DFT results

La₂CrSbO₇ in Imma
functional: r2SCAN+U
absolute value of eQV_zz/h at the antimony nucleus: 153 MHz
frequency of the uppermost Sb NQR line: 45.6 MHz